DFT results

Al6 As1 N1 Sb4 (P3m1, #156) | revPBE+D3(BJ) (remark: doubtful: it includes the strain energy of another functional's geometry) | energy relative to the composition-weighted average of Al₃AsSb₂ and Al₃NSb₂ in their P3m1 forms 27.48 meV/atom